fluorite-type PtSn2 in Fm-3m, In substituting for Pt, 1 in 8
functional: PBEsol
remark: doubtful
substitutional energy: 2.41 eV